DFT results

| Crystal | Case | Functional | Remark | Bond length of the newly formed Cl–Si bond in the product state [Å] |
|---|---|---|---|---|
| amorphous-phase SiO$_2$, θ(F) = 4.1 nm⁻² | ligand transfer F* + SiCl3(CH3) → Cl* + SiFCl2(CH3), which hands Cl to a top Si atom (originally bonded to 3 O and 1 F), surface area of 1.45 nm² per cell | r²SCAN+rVV10 | one patch of a glass that a learned potential made; the surface is metastable, as it has a lower form | 2.01 |